First-principles data

| compound | space group | method | shortest Se nearest-neighbor distance [Å] |
|---|---|---|---|
| Se | C2/c | rev-vdW-DF2 | 2.291 |